Calculated properties

According to rev-vdW-DF2, a single Mg adatom on Ru(0001), with a full layer of H in fcc hollows (remark: the same calculation in r2SCAN+rVV10 missed its lab check on metal adatoms) has an adsorption energy from the free atom (negative if bound) of -1.291 eV. According to rev-vdW-DF2, the reaction Co(tmeda)Cl2* → Co(CH3N(CH2)CH2CH2N(CH3)CH3)Cl2* + H* on Co/Si-terminated CoSi2(110) (tmeda: tetramethylethylenediamine) has a C-H distance in the transition state (breaking bond) of 1.66 Å, a magnitude of the transition state's imaginary frequency (rigid slab) of 920 cm-1, a net Bader charge on the adsorbate in the transition state of -0.83 e and a zero-point correction to the forward barrier of -0.15 eV. At the RPBE//r2SCAN+rVV10 level, the reaction CH4(g) → CH3* + H* (dissociative adsorption; CH3 goes to the In rest atom and H to the In adatom) at an adatom and the nearest rest atom (bare In and bare In) on clean InN(0001)-2×2 with In adatoms (1.30 nm² cell) (remark: r2SCAN+rVV10 missed its lab check on barriers; its electronic state is in doubt; the path was followed in a higher electronic state) shows a transition-state energy (relative to the separated reactants) of 2.04 eV and a reverse barrier of 1.74 eV. According to r2SCAN+rVV10, gold replacing magnesium (Au_Mg) in cubic ordered Mg0.75Cd0.25Te [P-43m] (ordered alloy) has a Bader charge of the Au atom (defect charge -1) of -0.22 e. At the RPBE ΔSCF on r2SCAN+rVV10 geometries level, an Al atom (bonded to 2 C, and to 3 Co of the surface) of intact adsorbed AlEt3 on adsorbate-free Co(0001) (surface coverage 1.19 nm⁻²) (remark: not checked against measurements; partly dissociated, with a bond stretched by over 18%; at best metastable, as a reacted form is lower) shows a core-level Al 2p3/2 binding-energy shift (relative to Al bonded to 3 C in gaseous AlEt3, after adding the adsorbate-free surface's work function) of -1.66 eV. At the ωB97M-V//r2SCAN+rVV10 level, the reaction Y* + 3 F* + 2 PMe3(g) → Y vacancy + YF3(PMe3)2(g) at a top Y atom (originally bonded to 3 O and 3 F) on surface-fluorinated bixbyite Y2O3(111) (F coverage: 3.1 atoms/nm²) (1.94 nm^2 surface supercell) (remark: not checked against measurements) shows an overall reaction energy per atom removed of 7.00 eV. According to HSE06, the zirconium–indium complex (Zr_Hf–In_Hf) in monoclinic HfO2 [P2_1/c] (charge 0, spin 1/2, about C1 symmetry, nucleus: In with 7 O at 2.09 to 2.49 Å, part of the defect, 2.49 Å from the atom with the most spin) has a quadrupole coupling eQVzz/h of ¹¹⁵In of 165 MHz, a field-gradient asymmetry η of 0.25, a net spin on the atom (in its Voronoi cell) of 0.001 electrons, a net s spin on the atom (in its PAW sphere) of -0.005 electrons, a net p spin on the atom (in its PAW sphere) of -0.003 electrons and a net d spin on the atom (in its PAW sphere) of 0.006 electrons. According to RPBE//rev-vdW-DF2, the reaction Ni(iPr-amd)2* → Ni(CH3CH(CH3)NC(CH3)NC(CH3)CH3)(iPr-amd)* + H* on Al/Ni-terminated NiAl(110) precovered with 8.5 H per nm² (1.64 nm² cell, iPr-amd: N,N'-diisopropylacetamidinate) (remark: the barrier may be far too high, as the path may not begin at the reactant's lowest pose; the surface itself rearranges; the reactant is unbound in this method, so this means little) has an activation barrier from the adsorbed reactant of 0.47 eV. According to RPBE//rev-vdW-DF2, the net reaction TiI4(g) + 3Si2H6(g) = TiSi2(s) + SiI4(g) + 3H2(g) + 3SiH4(g) (remark: this method missed its lab check, putting depositions too far uphill) has an electronic reaction energy of 0.12 eV, a reaction free energy with each gas at 1 bar (200 °C) of -1.24 eV, a reaction free energy with each gas at 1 bar (300 °C) of -1.49 eV and a reaction free energy with each gas at 1 bar (400 °C) of -1.73 eV. At the HSE06 level, a Si atom (bonded to 3 O at 1.63 to 1.71 Å; 1.5 Å from the defect's centre; 1.1 Å into the amorphous SiO2 from the SiO2/HfO2 interface nearest the channel's upper face) at an O vacancy (charge 0; 0.6 Å into the amorphous SiO2 from the SiO2/HfO2 interface nearest the channel's upper face) in a stack of Si(110)/SiO2/HfO2 stack (remark: one small model of the interface) shows an intrinsic-atomic-orbital (IAO) charge of Si (ground state) of 1.03 e. According to r2SCAN-D4/SMD//B3LYP-D4 with no outer waters, the aqueous conversion of [VO(C2H5O7P2)(OH)(H2O)2]²⁻ (distorted octahedral, doublet, ligand bound by 2 phosphoryl O, protonated at alcohol O and phosphoryl O) to [VO(C2H4O7P2)(H2O)2]²⁻ (trigonal bipyramidal, doublet, ligand bound by 2 phosphoryl O, protonated at alcohol O) (balanced by liquid water; ligand, in any protonation state: 1-hydroxyethane-1,1-diphosphonate) (remark: not checked against measurements) has a standard Gibbs energy change at 25 °C of 11.4 kJ/mol. At the RPBE on r2SCAN+rVV10 geometries level, a shorted capacitor of polar (Pca21) Hf0.5Zr0.5O2 (001) between Rh(001) electrodes (8 cation planes thick, ordered alloy, fcc Rh strained to fit the film, abrupt single-domain model, polarization counted from cubic fluorite) (remark: not checked against measurements; the electrode is strained by up to 6.2%; an electrode reconstructed) shows an out-of-plane electric field in the film (negative if it opposes the polarization) of 3.7 MV/cm. According to TASK on r2SCAN geometries, diamond (Fd-3m) with 0.781% of the C atoms replaced by Ge (1.4×10²¹ cm⁻³) (neutral dopants in a periodic supercell, undoped r2SCAN lattice parameters, without SOC) (remark: not checked against measurements) has a dopant scattering potential for electrons (rms matrix element times cell volume, between states 0.88 Å⁻¹ apart and 0.00 eV from the band edge) of 11 eV Å³. At the G0W0@ωB97X-D3(BJ)//ωB97X-D3(BJ) level, gaseous SnF(OH)2 (name: fluorodihydroxotin) (remark: not checked against measurements) shows a binding energy of occupied level 7 (counted from the highest, with levels of like energy grouped) of 14.4 eV, a binding energy of occupied level 8 (counted from the highest, with levels of like energy grouped) of 15.8 eV, a binding energy of occupied level 9 (counted from the highest, with levels of like energy grouped) of 16.2 eV, a binding energy of occupied level 10 (counted from the highest, with levels of like energy grouped) of 16.4 eV, a binding energy of occupied level 11 (counted from the highest, with levels of like energy grouped) of 18.3 eV and a binding energy of occupied level 12 (counted from the highest, with levels of like energy grouped) of 30.6 eV. At the rev-vdW-DF2 on r2SCAN+rVV10 geometries level, the reaction Ti-O + H2 → Ti-H + H-O of one molecule with one Ti-O bond in amorphous SrTiO3 (at one 1.98 Å bond picked for a low transition state, with the attacked Ti bonded to 5 O, and the leaving O to 3 Ti and 1 Sr at angles of 96°, 107° and 156° to the bond) (remark: the same calculation in r2SCAN+rVV10 missed its lab check on reaction energies; a learned potential made the glass; other bonds change too; the search is unsure in glasses with a metal; reducing the cations instead may be far more favourable; the attacked bond doesn't fully break) shows a reaction energy (from the free gas and the empty glass, negative if favourable) of 0.36 eV. According to r2SCAN+rVV10, one Cd atom on free-standing graphene with a divacancy whose 4 rim atoms are replaced by N and O in turn (where it lands) (remark: this method missed its lab check) has a distance from the sheet's mid-plane of 1.52 Å.